Computed values

[DFT (r2SCAN)] Sc2Al (space group P63/mmc), +0.5% biaxial strain in the (10-10) plane: calculated band gap = 0.00 eV
[DFT (r2SCAN)] LaZrNO₂ (space group Pmma) (remark: doubtful): hole mass (harmonic mean over directions) = 0.661 m_e